Computed values

At the rev-vdW-DF2 level, Zn in place of one Ti atom 0.8 Å below the Si/Ti-terminated TiSi(210) surface (axes b < c < a) shows a height h of Zn above the top atoms of the bare surface of -0.45 Å, a Zn off-centering distance of 0.40 Å, a closest zinc–silicon contact distance of 2.59 Å, a closest zinc–titanium contact distance of 3.10 Å, a Bader charge on Zn of 0.22 e and a maximum host-atom displacement of 0.11 Å.